1. hexagonal boron nitride, B_{N}–Mg_{B}, at the measured lattice, charge +2, spin 1/2, about Cs symmetry, nucleus: B with 3 N at 1.53 to 1.62 Å, part of the defect and with the most spin: PBEsol on HSE06 geometries isotropic ¹¹B hyperfine coupling a 138 MHz, axial ¹¹B hyperfine coupling b (A∥ = a + 2b) 25.7 MHz, net spin on the atom (in its Voronoi cell) 0.387 electrons